| Formula | Case | Theory | Remark | Ga 2p BE shift vs. mean Ga BE of the defect-free film [eV] |
|---|---|---|---|---|
| amorphous InGaZnO4 (a-InGaZnO4) | Ga atom (with a share of the trapped electrons; neighbours O at 1.90, 1.91 and 1.95 Å; nearest metal In at 2.95 Å; 1.38 Å from the defect) at an O vacancy (charge 0; the missing O was bonded to 3 In and 1 Ga; nearest metals Ga at 1.4 Å, In at 1.9 Å, In at 2.2 Å, In at 2.6 Å and Ga at 3.4 Å) | HSE06 ΔSCF on r2SCAN geometries | not checked against measurements; a learned potential made the glass | -0.10 |